{"compound": "lead disulfide", "space_group": "P2, monoclinic", "system": "temperature: 300, bands: hse06, carriers: holes, doping: 19", "method": "AMSET (r2SCAN's bands fitted to HSE06's, with spin-orbit coupling)", "AMSET-predicted Seebeck coefficient α at nh = 10¹⁹ cm⁻³ and T = 300 K [μV/K]": 255}
{"compound": "BaCa4Se5", "space_group": "R-3m, rhombohedral", "system": "temperature: 300, bands: hse06, carriers: holes, doping: 19", "method": "AMSET (r2SCAN's bands fitted to HSE06's, with spin-orbit coupling)", "AMSET-predicted Seebeck coefficient α at nh = 10¹⁹ cm⁻³ and T = 300 K [μV/K]": 263}
{"compound": "AgScSe2", "space_group": "Fd-3m, cubic", "system": "temperature: 300, bands: hse06, carriers: holes, doping: 19", "method": "AMSET without the carriers' screening of phonons (r2SCAN's bands fitted to HSE06's, with spin-orbit coupling)", "AMSET-predicted Seebeck coefficient α at nh = 10¹⁹ cm⁻³ and T = 300 K [μV/K]": 343, "p-type PF_max (AMSET, 300 K) [μW/(cm K²)]": 15.6, "maximum p-type power factor along the best axis at 300 K from AMSET [μW/(cm K²)]": 15.6, "ratio of the maximum p-type power factor along the best axis to the worst-axis power factor at the same carrier concentration (AMSET, 300 K)": 1.0, "ZT_max (p-type, T = 300 K, κph assumed)": 0.30}
{"compound": "BiKO6SrTe", "space_group": "P-1, triclinic", "system": "temperature: 300, bands: hse06, carriers: holes, doping: 19", "method": "AMSET (r2SCAN's bands fitted to HSE06's, with spin-orbit coupling)", "AMSET-predicted Seebeck coefficient α at nh = 10¹⁹ cm⁻³ and T = 300 K [μV/K]": 222}
{"compound": "Pb8S11", "space_group": "C2, monoclinic", "system": "temperature: 300, bands: hse06, carriers: holes, doping: 19", "method": "AMSET (r2SCAN's bands fitted to HSE06's, with spin-orbit coupling)", "AMSET-predicted Seebeck coefficient α at nh = 10¹⁹ cm⁻³ and T = 300 K [μV/K]": 222}